Task: estimate the r2SCAN result for As1 Ga1 Rh5 (P4/mmm, tetragonal) (on the lattice of Pt5GaAs).
Answer: mean distance to the nearest neighbour 2.610 Å and mean distance from the Rh site to its first shell of neighbours 2.739 Å

Q: What does r2SCAN give for Mo3 Nb1 Ta2 (R$\bar{3}$m, rhombohedral) (on the lattice of Hf2NbMo3)?
A: The mean distance to the nearest neighbour is 2.834 Å and the mean distance from the Ta site to its 16 nearest neighbours is 3.190 Å.

Task: estimate the r2SCAN+D3(BJ) result for C4 Cl3 Co1 Ge1 O4 (R3, rhombohedral) (on the lattice of C4Cl3CoO4Si).
Answer: mean distance to the nearest neighbour 1.501 Å and mean distance from the Ge site to its 4 nearest neighbours 2.200 Å

Q: What does r2SCAN give for Cd1 Co2 La2 Zn1 (P$\bar{3}$m1, trigonal) (on the lattice of La2Pd2ZnCd)?
A: The mean distance to the nearest neighbour is 2.865 Å and the mean distance from the Co site to its 3 nearest neighbours is 2.670 Å.

Task: estimate the PBEsol result for Co3 Cu3 Sn2 (Pmmm, orthorhombic) (+2% uniaxial strain along [010], other dimensions held).
Answer: mean distance to the nearest neighbour 2.604 Å, shortest distance from Sn to its first shell of neighbours 2.612 Å and longest distance from Sn to its first shell of neighbours 2.694 Å

Task: estimate the r2SCAN+D3(BJ) result for Pt4 S4 Se6 Ti1 (P3m1, trigonal) (+2.25% shear strain between [1-100] and [0001]).
Answer: mean distance to the nearest neighbour 2.463 Å, shortest distance from S to its first shell of neighbours 2.402 Å and longest distance from S to its first shell of neighbours 2.448 Å

Q: What does PBEsol give for a nanosheet of Se3 Sn4 Te1?
A: The mean distance to the nearest neighbour is 2.736 Å, the height between the outermost atoms is 2.989 Å, the lattice constant a is 4.293 Å, the lattice constant b is 8.594 Å and the mean distance from the Sn site to its first shell of neighbours is 2.912 Å.

Q: What does r2SCAN+rVV10 give for Sc1 Se3 Si1 (Cmc2$_1$, orthorhombic) (on the lattice of ScGeSe3)?
A: The mean distance to the nearest neighbour is 2.504 Å and the mean distance from the Si site to its 3 nearest neighbours is 2.427 Å.

Task: estimate the r2SCAN result for A15 V3Si (Pm-3n) (+1.5% uniaxial strain along [111], other dimensions held).
Answer: mean distance to the nearest neighbour 2.422 Å, shortest distance from Si to its first shell of neighbours 2.630 Å and longest distance from Si to its first shell of neighbours 2.631 Å

Task: estimate the r2SCAN result for Fe1 Nb2 V3 (R$\bar{3}$m, rhombohedral) (+1.6% biaxial strain in the (0001) plane, other dimensions held).
Answer: mean distance to the nearest neighbour 2.607 Å, shortest distance from V to its first shell of neighbours 2.472 Å and longest distance from V to its first shell of neighbours 2.554 Å

Q: What does HSE06 give for Be1 Na1 Sb1 (P4/nmm, tetragonal) (on the lattice of NaBeAs)?
A: The mean distance to the nearest neighbour is 2.590 Å and the mean distance from the Sb site to its 4 nearest neighbours is 2.430 Å.

Q: What does PBEsol give for a nanosheet of Pt1 Se2 Te2 W1?
A: The mean distance to the nearest neighbour is 2.537 Å, the height between the outermost atoms is 3.515 Å, the lattice constant a is 3.492 Å, the lattice constant b is 6.477 Å and the mean distance from the W site to its 8 nearest neighbours is 2.722 Å.

Q: What does HSE06 give for Rb2NaBi (P63/mmc) (on the lattice of K2NaBi)?
A: The mean distance to the nearest neighbour is 3.510 Å and the mean distance from the Rb site to its 11 nearest neighbours is 3.787 Å.

Q: What does HSE06 give for As1 Cs2 F6 Rb1 (Fm$\bar{3}$m, cubic) (+2.4% biaxial strain in the (110) plane, other dimensions held)?
A: The mean distance to the nearest neighbour is 2.394 Å, the shortest distance from Rb to its first shell of neighbours is 2.746 Å and the longest distance from Rb to its first shell of neighbours is 2.792 Å.

Q: What does r2SCAN give for a sheet of TaMoS2Se2 (+4% uniaxial strain along a shortest lattice vector, other dimensions held)?
A: The mean distance to the nearest neighbour is 2.481 Å, the height between the outermost atoms is 3.162 Å, the shortest distance from Mo to its first shell of neighbours is 2.426 Å and the longest distance from Mo to its first shell of neighbours is 2.572 Å.

Q: What does HSE06 give for pyrochlore lanthanum stannate (+1.5% shear strain between [001] and [110])?
A: The mean distance to the nearest neighbour is 2.138 Å, the shortest distance from La to its first shell of neighbours is 2.310 Å and the longest distance from La to its first shell of neighbours is 2.643 Å.

Task: estimate the r2SCAN+D3(BJ) result for CuZnGaO3 (P3m1) (on the lattice of CuZnAlO3).
Answer: mean distance to the nearest neighbour 2.003 Å and mean distance from the Ga site to its 6 nearest neighbours 1.981 Å

Q: What does r2SCAN give for Al2 C2 Cr3 Mo1 (P3m1, trigonal) (+1% biaxial strain in the (10-10) plane, other dimensions held)?
A: The mean distance to the nearest neighbour is 2.158 Å, the shortest distance from Mo to its first shell of neighbours is 2.108 Å and the longest distance from Mo to its first shell of neighbours is 2.116 Å.

Q: What does HSE06+D3 give for C$_3$H$_5$N$_9$ (P$\bar{1}$, triclinic) (+3% biaxial strain in the (001) plane, other dimensions held)?
A: The mean distance to the nearest neighbour is 1.185 Å, the shortest distance from N to its first shell of neighbours is 1.015 Å and the longest distance from N to its first shell of neighbours is 1.440 Å.

Task: estimate the r2SCAN result for Mg2 Sc2 Ti1 (I4/mmm, tetragonal) (+2.25% shear strain between [001] and [110]).
Answer: mean distance to the nearest neighbour 3.023 Å, shortest distance from Ti to its first shell of neighbours 2.998 Å and longest distance from Ti to its first shell of neighbours 3.199 Å

Q: What does r2SCAN give for V3 W5 (Im$\bar{3}$m, cubic) (+2.4% uniaxial strain along [111], other dimensions held)?
A: The mean distance to the nearest neighbour is 2.691 Å, the shortest distance from V to its first shell of neighbours is 2.691 Å and the longest distance from V to its first shell of neighbours is 2.748 Å.

Q: What does r2SCAN give for In1 Ir1 Rh6 (P4/mmm, tetragonal) (+3% uniaxial strain along [001], other dimensions held)?
A: The mean distance to the nearest neighbour is 2.705 Å, the shortest distance from Ir to its first shell of neighbours is 2.697 Å and the longest distance from Ir to its first shell of neighbours is 2.728 Å.

Task: estimate the r2SCAN result for TiPt3Li2 (Cmmm) (on the lattice of TiPt3Au2).
Answer: mean distance to the nearest neighbour 2.773 Å and mean distance from the Li site to its 12 nearest neighbours 2.818 Å

Q: What does r2SCAN give for O7 Sn2 Ta2 (C2/m, monoclinic) (+3% biaxial strain in the (001) plane, other dimensions held)?
A: The mean distance to the nearest neighbour is 1.954 Å, the shortest distance from Ta to its first shell of neighbours is 1.871 Å and the longest distance from Ta to its first shell of neighbours is 1.983 Å.